First-principles data

monoclinic SrCu(OH)4·H2O (P2/c, No. 13)
functional: r²SCAN
E_form: -1.37 eV atom⁻¹